Task: estimate the HSE06 result for MgAg2F8 (I422).
Answer: energy of formation -1.66 eV per atom

Q: What does PET-OMAD-S+D3(BJ) (machine-learned potential) give for C5H6O2 (P21/c, no. 14) (remark: without LO-TO splitting)?
A: The top optical phonon is 3091 cm⁻¹.

Q: What does HSE06 give for MgBeMn2Te4 (Cm) (+3% uniaxial strain along [010])?
A: The calculated band gap is 2.64 eV.

Q: What does LDA give for GaSc5Te4 (I4/m, no. 87)?
A: The density of states within about 0.2 eV of the Fermi level is 0.539 states/eV per atom.

Task: estimate the rev-vdW-DF2 result for 1T-tantalum(IV) sulfide.
Answer: bulk modulus 49 GPa

Q: What does r2SCAN+D3(BJ) give for Zr2I4BrCl (Pm, no. 6) (pressure: 3 GPa)?
A: The density of states within about 0.2 eV of the Fermi level is 0.213 states/eV per atom.

Task: estimate the WC result for Rh3Ga (Fm-3m) (remark: doubtful).
Answer: lowest optical phonon at the zone centre (negative if imaginary) 84.37 cm⁻¹

Q: What does PBEsol give for MnVRh10 (Imm2) (remark: not the ground state)?
A: The energy of formation is -0.14 eV per atom.

Q: What does PET-OMat-S (machine-learned potential) give for Pd3Pt2CoMn2 (Amm2, no. 38)?
A: The bulk modulus is 137 GPa.

Q: What does r2SCAN+rVV10+SOC give for C18H14O2Se2 (P-1, no. 2) ((010)-plane biaxial strain: +0.75%) (remark: doubtful)?
A: The mean electron mass is 1.21 electron masses.

Q: What does HSE06+D3(BJ) give for C8H7SbTe2 (P21) (-0.5% biaxial strain in the (001) plane)?
A: The calculated smallest direct gap is 1.140 eV.

Q: What does TASK give for TlCrF6 (R-3)?
A: The largest spin moment on one atom is 2.976 μB.

Q: What does PBEsol give for RhCaAs (P42/mmc, no. 131) (remark: without LO-TO splitting)?
A: The top optical phonon is 390 cm⁻¹.

Q: What does HSE06 give for Mo3VB4 (Cmc21, no. 36) (Cmc21 site ordering, fraction of unlike pairs = 40%)?
A: The calculated band gap is 0.00 eV.

Q: What does r²SCAN give for HfCa3Sr3O8 (C2/m, no. 12) (uniaxial [001] strain of -1%)?
A: The energy relative to the unstrained cell is 0.868 meV/atom and the uniaxial stress, positive in tension is -1.587 GPa.

Q: What does r²SCAN give for Al4SiC4 (P63mc, no. 186) (+2% strain along [0001], no Poisson relaxation)?
A: The energy relative to the unstrained cell is 5.400 meV/atom and the uniaxial stress, positive in tension is 7.634 GPa.